{"compound": "Cr2CdC", "space_group": "R3m", "method": "r2SCAN+rVV10", "density of states within about 0.2 eV of the Fermi level [states/eV per atom]": 0.575, "mean Fermi velocity [10⁵ m/s]": 2.509, "spin polarisation near the Fermi level [%]": 0.83, "largest spin moment on one atom [μB]": 1.711}
{"compound": "intermetallic LaInGa", "space_group": "P6_3/mmc", "system": "lattice parameters set to LaHgGa values", "method": "hybrid DFT (HSE06)", "density of states within about 0.2 eV of the Fermi level [states/eV per atom]": 0.384}